formula; theory; remark; result
P63/mmc WS2(0001) on I-42d CuGaSe2(101); r²SCAN+rVV10; -; "work of separation 0.226 J/m^2; shortest distance across the interface 3.34 Å; interfacial dipole 0.0609 eV"
GaN with an a-Hf₀.₆Si₀.₄O₂ overlayer; r2SCAN; a learned potential made the glass; "ρ (insulator) 5.67 g/cm³; ε_inf (insulator) 3.05"